Calculated properties

| Crystal | Symmetry | Theory | Calculated minimum vertical band gap [eV] |
|---|---|---|---|
| orthorhombic Al4GaN5 | #44 | DFT (PBEsol) | 3.087 |